C26H34N8NiO6S2 (space group P-1) / r2SCAN+rVV10 / N 2p electron count per atom (filled states): 3.0 / nitrogen 2p band centre (filled states only, valence band top at zero): -5.78 eV / H 1s electron count per atom (filled states): 0.6 / hydrogen 1s band centre (filled states only, valence band top at zero): -6.18 eV / Ni 3d electron count per atom (filled states): 8.2 / nickel 3d band centre (filled states only, valence band top at zero): -1.76 eV
Ag5ZnGa2 (space group Pbam) / DFT-r2SCAN / Ga 4p electron count per atom (filled states): 2.7 / Ga 4p-band center vs. E_F (occupied states): -3.43 eV
Ti4CrFe3 (space group P4/mmm) / DFT-r2SCAN / Ti 3d electron count per atom (filled states): 2.9 / Ti 3d-band center vs. E_F (occupied states): -2.07 eV / Cr 3d electron count per atom (filled states): 5.2 / Cr 3d-band center vs. E_F (occupied states): -1.60 eV / Fe 3d electron count per atom (filled states): 7.0 / Fe 3d-band center vs. E_F (occupied states): -1.86 eV
C12H15ClN4O8 (space group P-1) / r2SCAN+rVV10 / C 2p electron count per atom (filled states): 2.7 / carbon 2p band centre (filled states only, valence band top at zero): -5.21 eV / H 1s electron count per atom (filled states): 0.7 / hydrogen 1s band centre (filled states only, valence band top at zero): -5.51 eV / O 2p electron count per atom (filled states): 4.4 / oxygen 2p band centre (filled states only, valence band top at zero): -3.33 eV
C11H12N4O3S (space group P-1) / r2SCAN+rVV10 / N 2p electron count per atom (filled states): 3.3 / nitrogen 2p band centre (filled states only, valence band top at zero): -5.93 eV / S 3p electron count per atom (filled states): 3.9 / sulfur 3p band centre (filled states only, valence band top at zero): -3.72 eV
Rb2BaMgCl6 (space group P2_1/c) / r2SCAN+rVV10 / Rb 4p electron count per atom (filled states): 6.0 / rubidium 4p band centre (filled states only, valence band top at zero): -8.30 eV / Ba 5p electron count per atom (filled states): 6.0 / barium 5p band centre (filled states only, valence band top at zero): -10.23 eV / Cl 3p electron count per atom (filled states): 5.8 / chlorine 3p band centre (filled states only, valence band top at zero): -0.83 eV
Sc3Hf3MnSb2 (space group P-62m) / DFT-r2SCAN / Sb 5s electron count per atom (filled states): 1.5 / Sb 5s-band center vs. E_F (occupied states): -10.05 eV / Sb 5p electron count per atom (filled states): 3.9 / Sb 5p-band center vs. E_F (occupied states): -3.28 eV
CaTaIr (space group P4/nmm) / DFT-r2SCAN / Ta 5d electron count per atom (filled states): 4.1 / Ta 5d-band center vs. E_F (occupied states): -2.87 eV / Ir 5d electron count per atom (filled states): 8.0 / Ir 5d-band center vs. E_F (occupied states): -3.42 eV
SrGe2O3S2 (space group P21/c) / DFT-r2SCAN / Ge 4s electron count per atom (filled states): 0.7 / germanium 4s band centre (filled states only, valence band top at zero): -8.92 eV / Ge 4p electron count per atom (filled states): 1.2 / germanium 4p band centre (filled states only, valence band top at zero): -4.96 eV / O 2p electron count per atom (filled states): 5.0 / oxygen 2p band centre (filled states only, valence band top at zero): -3.92 eV
Pd2Bi3 (space group R-3c) / r2SCAN+rVV10 / Pd 4d electron count per atom (filled states): 9.3 / Pd 4d-band center vs. E_F (occupied states): -3.40 eV / Bi 6s electron count per atom (filled states): 1.8 / Bi 6s-band center vs. E_F (occupied states): -11.01 eV / Bi 6p electron count per atom (filled states): 3.1 / Bi 6p-band center vs. E_F (occupied states): -2.94 eV
Ba5Rh2Zn5 (space group C2/m) / DFT-r2SCAN / Ba 5p electron count per atom (filled states): 6.0 / Ba 5p-band center vs. E_F (occupied states): -14.02 eV / Rh 4d electron count per atom (filled states): 9.0 / Rh 4d-band center vs. E_F (occupied states): -1.84 eV / Zn 3d electron count per atom (filled states): 10 / Zn 3d-band center vs. E_F (occupied states): -7.31 eV
La2IrCu (space group P4/mmm) / DFT-r2SCAN / Cu 3d electron count per atom (filled states): 9.7 / Cu 3d-band center vs. E_F (occupied states): -3.03 eV
Mn3Ir (space group P4/mmm) / DFT-r2SCAN / Mn 3d electron count per atom (filled states): 5.6 / Mn 3d-band center vs. E_F (occupied states): -3.26 eV / Ir 5d electron count per atom (filled states): 8.2 / Ir 5d-band center vs. E_F (occupied states): -3.11 eV
Ba2NiZnN (space group P4/mmm) / DFT-r2SCAN / N 2p electron count per atom (filled states): 4.5 / N 2p-band center vs. E_F (occupied states): -3.75 eV
TiAuAl (space group P6_3/mmc) / DFT-r2SCAN / Ti 3d electron count per atom (filled states): 2.9 / Ti 3d-band center vs. E_F (occupied states): -1.77 eV / Au 5d electron count per atom (filled states): 9.5 / Au 5d-band center vs. E_F (occupied states): -5.88 eV / Al 3p electron count per atom (filled states): 2.6 / Al 3p-band center vs. E_F (occupied states): -3.54 eV
Y2Co2SnC (space group Immm) / DFT-r2SCAN / Sn 5p electron count per atom (filled states): 3.2 / Sn 5p-band center vs. E_F (occupied states): -3.10 eV / C 2p electron count per atom (filled states): 3.3 / C 2p-band center vs. E_F (occupied states): -4.13 eV
C14 ReBe2 / DFT-r2SCAN / Re 5d electron count per atom (filled states): 5.8 / Re 5d-band center vs. E_F (occupied states): -3.75 eV
Sr3Pt3Zn2 (space group Cmcm) / DFT-r2SCAN / Pt 5d electron count per atom (filled states): 9.5 / Pt 5d-band center vs. E_F (occupied states): -2.84 eV / Zn 3d electron count per atom (filled states): 10 / Zn 3d-band center vs. E_F (occupied states): -7.24 eV
BaMg4In2 (space group P42/mnm) / DFT-r2SCAN / Ba 5p electron count per atom (filled states): 6.0 / Ba 5p-band center vs. E_F (occupied states): -13.76 eV / In 5s electron count per atom (filled states): 1.7 / In 5s-band center vs. E_F (occupied states): -5.58 eV / In 5p electron count per atom (filled states): 3.7 / In 5p-band center vs. E_F (occupied states): -1.77 eV
SrYAlS4 (space group P2_1/m) / DFT-r2SCAN / Y 4d electron count per atom (filled states): 1.7 / Al 3p electron count per atom (filled states): 1.7 / S 3p electron count per atom (filled states): 4.9 / sulfur 3p band centre (filled states only, valence band top at zero): -2.16 eV
Ta2CoRh (space group P4/mmm) / DFT-r2SCAN / Ta 5d electron count per atom (filled states): 4.0 / Ta 5d-band center vs. E_F (occupied states): -2.71 eV / Co 3d electron count per atom (filled states): 7.7 / Co 3d-band center vs. E_F (occupied states): -2.72 eV / Rh 4d electron count per atom (filled states): 8.2 / Rh 4d-band center vs. E_F (occupied states): -3.19 eV
TiPdAgAl (space group F-43m) / DFT-r2SCAN / Ti 3d electron count per atom (filled states): 2.9 / Ti 3d-band center vs. E_F (occupied states): -1.89 eV / Pd 4d electron count per atom (filled states): 9.3 / Pd 4d-band center vs. E_F (occupied states): -3.74 eV / Ag 4d electron count per atom (filled states): 9.7 / Ag 4d-band center vs. E_F (occupied states): -5.80 eV
Ba2PtAg3In4 (space group P-4m2) / DFT-r2SCAN / In 5s electron count per atom (filled states): 1.4 / In 5s-band center vs. E_F (occupied states): -5.40 eV / In 5p electron count per atom (filled states): 2.4 / In 5p-band center vs. E_F (occupied states): -2.30 eV
Ra2Cu3O4Cl2 (space group I4/mmm) / r2SCAN+U / Cu 3d electron count per atom (filled states): 9.2 / copper 3d band centre (filled states only, valence band top at zero): -4.39 eV / O 2p electron count per atom (filled states): 5.3 / oxygen 2p band centre (filled states only, valence band top at zero): -3.36 eV / Cl 3p electron count per atom (filled states): 5.8 / chlorine 3p band centre (filled states only, valence band top at zero): -3.37 eV
Y3PtAl3Ge2 (space group P-62m) / DFT-r2SCAN / Ge 4s electron count per atom (filled states): 1.3 / Ge 4s-band center vs. E_F (occupied states): -9.32 eV / Ge 4p electron count per atom (filled states): 3.0 / Ge 4p-band center vs. E_F (occupied states): -3.19 eV
Tl2AgUSe4 (space group P2/m) / r2SCAN+rVV10 / Tl 6s electron count per atom (filled states): 1.8 / thallium 6s band centre (filled states only, valence band top at zero): -4.92 eV / Tl 6p electron count per atom (filled states): 1.0 / Ag 4d electron count per atom (filled states): 9.8 / silver 4d band centre (filled states only, valence band top at zero): -3.58 eV / U 6d electron count per atom (filled states): 2.6
FeSc(AsO4)2 (space group I-4m2) / r2SCAN+U / Fe 3d electron count per atom (filled states): 5.6 / iron 3d band centre (filled states only, valence band top at zero): -5.85 eV / Sc 3d electron count per atom (filled states): 1.1 / scandium 3d band centre (filled states only, valence band top at zero): -2.74 eV / As 4s electron count per atom (filled states): 0.5 / arsenic 4s band centre (filled states only, valence band top at zero): -8.33 eV
Na2CeCoF8 (space group P2/m) / r2SCAN+U / Ce 5d electron count per atom (filled states): 1.1 / cerium 5d band centre (filled states only, valence band top at zero): -4.87 eV / Ce 4f electron count per atom (filled states): 0.8 / cerium 4f band centre (filled states only, valence band top at zero): -3.43 eV / Co 3d electron count per atom (filled states): 7.1 / cobalt 3d band centre (filled states only, valence band top at zero): -2.09 eV
YThOsGa (space group Amm2) / DFT-r2SCAN / Os 5d electron count per atom (filled states): 7.0 / Os 5d-band center vs. E_F (occupied states): -2.14 eV / Ga 4s electron count per atom (filled states): 1.1 / Ga 4s-band center vs. E_F (occupied states): -6.61 eV / Ga 4p electron count per atom (filled states): 2.2 / Ga 4p-band center vs. E_F (occupied states): -2.18 eV
Ti2Ni2GaSb (space group I-42d) / DFT-r2SCAN / Ga 4p electron count per atom (filled states): 2.7 / gallium 4p band centre (filled states only, valence band top at zero): -2.06 eV / Sb 5s electron count per atom (filled states): 1.5 / antimony 5s band centre (filled states only, valence band top at zero): -10.23 eV / Sb 5p electron count per atom (filled states): 3.8 / antimony 5p band centre (filled states only, valence band top at zero): -3.63 eV
Y6Mg5Ge (space group Cmmm) / DFT-r2SCAN / Y 4d electron count per atom (filled states): 2.4 / Y 4d-band center vs. E_F (occupied states): -1.26 eV / Ge 4s electron count per atom (filled states): 1.5 / Ge 4s-band center vs. E_F (occupied states): -8.52 eV / Ge 4p electron count per atom (filled states): 3.3 / Ge 4p-band center vs. E_F (occupied states): -2.33 eV
Sc4Ru2CuSn (space group R-3m) / DFT-r2SCAN / Sc 3d electron count per atom (filled states): 1.9 / Sc 3d-band center vs. E_F (occupied states): -2.07 eV / Ru 4d electron count per atom (filled states): 7.6 / Ru 4d-band center vs. E_F (occupied states): -2.03 eV / Cu 3d electron count per atom (filled states): 9.7 / Cu 3d-band center vs. E_F (occupied states): -3.33 eV